DFT results

Formula, Space group, System, Theory, Result
C5H14ClN3, P2_1/c, at 8 GPa, DSH, calculated E_gap 7.55 eV
Li5NBr2, Immm, -, PBEsol+D3(BJ), E_form -1.24 eV per atom
Ag6MnTi, P4/mmm, -, r²SCAN, net spin moment 0.84 Bohr magnetons per atom
Al3NiRu2, P4/mmm, -1.6% uniaxial strain along [001], GGA-PBEsol, mean density of states in a window of roughly ±0.2 eV centred on EF 0.581 states/eV per atom; total energy per atom referenced to zero strain 2.904 meV atom⁻¹; uniaxial stress (tension positive) -4.188 GPa